[B3LYP-D4/C-PCM] second transition state in the aqueous cleavage of the Si-N bond of Si(NH2)2F-NH2 (a cluster model of silicon nitride) by water, 3 further explicit waters, in pure water, associative path; at this point: 3 H transfers: Si-N distance (bond to the leaving group) = 1.780 Å, magnitude of the imaginary frequency = 635 cm-1
[B3LYP-D4/C-PCM] fifth intermediate in the aqueous cleavage of the Si-N bond of Si(NH2)3-N(SiH3)2 (a cluster model of silicon nitride) by HF with acetic acid, 3 further explicit waters, etchant at 1 mol/L, its parts already together, associative path; at this point: adduct: Si-N distance (bond to the leaving group) = 2.007 Å